InRhF6 [#148] / PET-MAD-S 1.6+D3(BJ) (machine-learned potential) / formation energy: -2.30 eV per atom
Mg4Au4GaHg3 [#215] / rev-vdW-DF2 (remark: doubtful: it includes the strain energy of another functional's geometry) / formation energy: -0.30 eV per atom
CsSbO2 [C2/c] / r2SCAN+rVV10 (remark: doubtful: it includes the strain energy of another functional's geometry) / formation energy: -1.72 eV per atom
LiSrZrAu [#216] / r2SCAN / formation energy: 0.01 eV per atom
BaCa2Ag [#123] / r2SCAN / formation energy: -0.11 eV per atom
Sr2ZrTiO6 [#6] / r2SCAN / formation energy: -3.40 eV per atom
Cs2SrPbBi2 [#115] / SevenNet-l3i5 (machine-learned potential) (remark: doubtful: it relaxed to a cell whose proportions differ from the given one's by over 8%) / formation energy: -0.57 eV per atom
Ti2HgI2Br2 [#12] / PBEsol / formation energy: -0.94 eV per atom
RhCu2 [C2/m] / LDA / formation energy: 0.10 eV per atom
TiMo2RuN2 [Imm2] / MS-PBEl (remark: doubtful: it includes the strain energy of another functional's geometry) / formation energy: -0.36 eV per atom
K2PbF6 [#164] / vdW-DF-C09 / formation energy: -2.69 eV per atom
Cs2AcLaTeS3 [#6] / MACE-MPA-0+D3(BJ) (machine-learned potential) / formation energy: -1.78 eV per atom
Ba3SiO5 [#215] / LDA / formation energy: -3.32 eV per atom
Y3Cu2PdIn3 [P-62m] / PET-MAD-S 1.6 (machine-learned potential) (remark: doubtful: it relaxed to a cell whose proportions differ from the given one's by over 8%) / formation energy: -0.64 eV per atom
Ga3AlP2Sb2 [R3m] / PBEsol / formation energy: -0.19 eV per atom
WNbC2 [#25] / r2SCAN-L / formation energy: -0.21 eV per atom
InGaAlP3 [Cm] / SCAN (remark: doubtful: it includes the strain energy of another functional's geometry) / formation energy: -0.50 eV per atom
Ti4CN3 [#139] / r2SCAN (remark: doubtful: two programs disagree under PBEsol) / formation energy: -1.76 eV per atom
Au6LiAg [#65] / r2SCAN+SOC / formation energy: -0.20 eV per atom
InAl4Sb5 [Cm] / SevenNet-l3i5 (machine-learned potential) / formation energy: -0.16 eV per atom
HgZnSn2P4 [#82] / r2SCAN / formation energy: -0.14 eV per atom
Mo2ReSSe5 [#8] / optB86b-vdW (remark: doubtful: it includes the strain energy of another functional's geometry) / formation energy: -0.55 eV per atom
In2B2N2SbAs [#8] / HSE06 / formation energy: 0.06 eV per atom
Sn3S3Se2Te [#156] / SevenNet-l3i5 (machine-learned potential) (remark: doubtful: it includes the strain energy of another functional's geometry) / formation energy: -0.29 eV per atom